compound  space group  system  method  result
Y2ScAlN4  R3m  -  PET-OMat-S (machine-learned potential)  enthalpy of formation -1.55 eV per atom
NbAl2  I4/mmm  at 6 GPa  DFT (PBE)  lowest ω_opt(Γ) (< 0 if imaginary) 231.3 cm-1
ordered Ta0.5Nb0.5O2  Cmmm  -  TPSS  DOS near E_F (about ±0.2 eV) 0.472 states/eV per atom
H2PbAlO2F3  P-1  -  HSE06@PBE  calculated band gap 5.81 eV